r²SCAN gives orthorhombic In4 La5 Pt2 in Pbam a N_5d(E_F) of La in states/(eV·La atom) of 0.79, a N_4f(E_F) of La in states/(eV·La atom) of 0.094, a N_5d(E_F) of Pt in states/(eV·Pt atom) of 0.11, a N_5s(E_F) of In in states/(eV·In atom) of 0.030 and a N_5p(E_F) of In in states/(eV·In atom) of 0.42.
r²SCAN gives ZrTiMoPd in F-43m a N_4d(E_F) of Zr in states/(eV·Zr atom) of 0.33, a N_3d(E_F) of Ti in states/(eV·Ti atom) of 0.52, a N_4d(E_F) of Mo in states/(eV·Mo atom) of 0.29 and a N_4d(E_F) of Pd in states/(eV·Pd atom) of 0.28.
r²SCAN predicts that tetragonal Al1 Hf2 N1 Ti1 in P4/mmm has a N_5d(E_F) of Hf in states/(eV·Hf atom) of 0.45, a N_3d(E_F) of Ti in states/(eV·Ti atom) of 0.25, a N_3p(E_F) of Al in states/(eV·Al atom) of 0.080 and a N_2p(E_F) of N in states/(eV·N atom) of 0.051.
r²SCAN predicts that tetragonal Ba1 Ge6 Ir4 in I4̄2m has a N_5d(E_F) of Ba in states/(eV·Ba atom) of 0.14, a N_5d(E_F) of Ir in states/(eV·Ir atom) of 0.18, a N_4s(E_F) of Ge in states/(eV·Ge atom) of 0.016 and a N_4p(E_F) of Ge in states/(eV·Ge atom) of 0.17.
r²SCAN predicts that trigonal Ag1 Cu1 Ga2 Y2 in P3m1 has a N_4d(E_F) of Y in states/(eV·Y atom) of 0.65, a N_3d(E_F) of Cu in states/(eV·Cu atom) of 0.061, a N_4d(E_F) of Ag in states/(eV·Ag atom) of 0.049, a N_4s(E_F) of Ga in states/(eV·Ga atom) of 0.015 and a N_4p(E_F) of Ga in states/(eV·Ga atom) of 0.25.
r²SCAN predicts that orthorhombic Al2 In1 Pd3 Y3 in Amm2 has a N_4d(E_F) of Y in states/(eV·Y atom) of 0.89, a N_4d(E_F) of Pd in states/(eV·Pd atom) of 0.18, a N_5s(E_F) of In in states/(eV·In atom) of 0.033, a N_5p(E_F) of In in states/(eV·In atom) of 0.66 and a N_3p(E_F) of Al in states/(eV·Al atom) of 0.64.
r2SCAN+rVV10 gives orthorhombic Ir1 Sb2 Sr1 in Immm a N_4d(E_F) of Sr in states/(eV·Sr atom) of 0.22, a N_5d(E_F) of Ir in states/(eV·Ir atom) of 0.40, a N_5s(E_F) of Sb in states/(eV·Sb atom) of 0.029 and a N_5p(E_F) of Sb in states/(eV·Sb atom) of 0.30.
r²SCAN gives Ca3Pd2Ge2 in Pbcm a N_3d(E_F) of Ca in states/(eV·Ca atom) of 0.21, a N_4d(E_F) of Pd in states/(eV·Pd atom) of 0.21, a N_4s(E_F) of Ge in states/(eV·Ge atom) of 0.024 and a N_4p(E_F) of Ge in states/(eV·Ge atom) of 0.47.
r²SCAN predicts that tetragonal Al2 Au5 Ca2 in P4/mmm has a N_3d(E_F) of Ca in states/(eV·Ca atom) of 0.30, a N_5d(E_F) of Au in states/(eV·Au atom) of 0.057 and a N_3p(E_F) of Al in states/(eV·Al atom) of 0.42.
r²SCAN gives CaCo4Zn8 in I4/mmm a N_3d(E_F) of Ca in states/(eV·Ca atom) of 0.40, a N_3d(E_F) of Co in states/(eV·Co atom) of 0.34 and a N_3d(E_F) of Zn in states/(eV·Zn atom) of 0.007.
r²SCAN predicts that SrMnZr2N4 in Cmcm has a N_4d(E_F) of Sr in states/(eV·Sr atom) of 0.071, a N_3d(E_F) of Mn in states/(eV·Mn atom) of 0.46, a N_4d(E_F) of Zr in states/(eV·Zr atom) of 0.14 and a N_2p(E_F) of N in states/(eV·N atom) of 0.10.
r²SCAN gives Ca4Cu2Zn3 in C2/m a N_3d(E_F) of Ca in states/(eV·Ca atom) of 0.55, a N_3d(E_F) of Cu in states/(eV·Cu atom) of 0.067 and a N_3d(E_F) of Zn in states/(eV·Zn atom) of 0.006.
r²SCAN gives monoclinic Co1 Fe7 in C2/m a N_3d(E_F) of Fe in states/(eV·Fe atom) of 0.60 and a N_3d(E_F) of Co in states/(eV·Co atom) of 0.27.
r²SCAN predicts that tetragonal ordered NbW₀.₈Mo₀.₂ in P4/mmm has a N_4d(E_F) of Nb in states/(eV·Nb atom) of 0.41, a N_5d(E_F) of W in states/(eV·W atom) of 0.51 and a N_4d(E_F) of Mo in states/(eV·Mo atom) of 0.51.
r²SCAN gives monoclinic Ni2 Sc3 Si4 in C2/m a N_3d(E_F) of Sc in states/(eV·Sc atom) of 0.53, a N_3d(E_F) of Ni in states/(eV·Ni atom) of 0.43 and a N_3p(E_F) of Si in states/(eV·Si atom) of 0.18.
r²SCAN gives monoclinic Au2 Mg3 Zn4 in C2/m a N_5d(E_F) of Au in states/(eV·Au atom) of 0.050 and a N_3d(E_F) of Zn in states/(eV·Zn atom) of 0.005.